DFT results

r²SCAN+rVV10 predicts that YMgAlSe4 in Imma has a hole mass (along a) of 0.67 m_e, a hole mass (along c) of 1.0 m_e and a hole mass (along b) of 1.4 m_e.

DFT-r2SCAN predicts that Ba2B4Se13 in #14 has a hole mass (along c) of 1.7 m_e, a hole mass (along b) of 2.9 m_e and a hole mass (normal to the bc plane) of 26 m_e.